formula & symmetry & system & theory & electron affinity [eV] \\
\hline
Sr$_2$SbSnP & P2$_1$/m & (010) surface plane, film thickness 17.6 Å & r2SCAN+SOC & 3.44 \\